Simulation summary

Within DFT (PBEsol), a neutral P-on-Ga antisite (site 2 of 5) in InGa$_5$P$_5$As (Cm) (pure-element reservoirs, 36-atom supercell) is found to have a formation enthalpy of 2.09 eV. Within DFT (PBEsol), a neutral Au self-interstitial in AuAsTe$_4$ (C2/m) (pure-element reservoirs, 36-atom supercell) is found to have a formation enthalpy of 1.36 eV.